hybrid DFT (HSE06) run on HfPdCuIn (space group F4̄3m, No. 216), Au-on-Pd substitution, 1 in 8 finished: density of states within about 0.4 eV of the Fermi energy = 0.256 states/eV per atom
DFT (PBEsol) run on YZrMo₄ (space group F4̄3m, No. 216), neutral vacancy on the Mo sublattice, 24-atom cell finished: density of states within about 0.4 eV of the Fermi energy = 1.003 states/eV per atom
DFT (PBEsol) run on MgTiGa₂ (space group P4/mmm, No. 123), neutral Ti on the Ga site, 32-atom cell finished: density of states within about 0.4 eV of the Fermi energy = 0.495 states/eV per atom
hybrid DFT (HSE06) run on Ba₃Pt₇Ga₂ (space group C2/m, No. 12), Al-on-Pt substitution (6-fold site), 1 in 21 finished: density of states within about 0.4 eV of the Fermi energy = 0.298 states/eV per atom
SOGGA run on Nb₄InC₂P (space group P6̄m2, No. 187) finished: density of states within about 0.4 eV of the Fermi energy = 0.391 states/eV per atom
DFT (PBEsol) run on Fe3Pt5CoNi (space group Pm) finished: density of states within about 0.4 eV of the Fermi energy = 0.947 states/eV per atom, spin polarization near E_F = -37.91 %, largest atomic spin magnetic moment = 2.942 Bohr magnetons, ΔH_mix relative to Fe₃Pt₅Ni₂ (P2/m) and Fe₃Pt₅Co₂ (P2/m) = 1.527 meV/atom
BLYP run on Ta2Si (space group Pnma), Ti substituting for Ta (10-fold site), 1 in 16 finished: density of states within about 0.4 eV of the Fermi energy = 0.356 states/eV per atom
DFT (r2SCAN) run on PtAu (space group P4/nmm, No. 129), neutral N interstitial, 36-atom cell finished: density of states within about 0.4 eV of the Fermi energy = 0.674 states/eV per atom